Q: What does r2SCAN give for Au4 In5 La1 (C2/m)?
A: The Fermi-level DOS projected onto La 5d orbitals (per eV per La atom) is 0.64, the Fermi-level DOS projected onto La 4f orbitals (per eV per La atom) is 0.12, the Fermi-level DOS projected onto Au 5d orbitals (per eV per Au atom) is 0.078, the Fermi-level DOS projected onto In 5s orbitals (per eV per In atom) is 0.086 and the Fermi-level DOS projected onto In 5p orbitals (per eV per In atom) is 0.48.

Q: What does r2SCAN give for La2 Pt1 (Cmc2_1)?
A: The Fermi-level DOS projected onto La 5d orbitals (per eV per La atom) is 1.19, the Fermi-level DOS projected onto La 4f orbitals (per eV per La atom) is 0.13 and the Fermi-level DOS projected onto Pt 5d orbitals (per eV per Pt atom) is 0.17.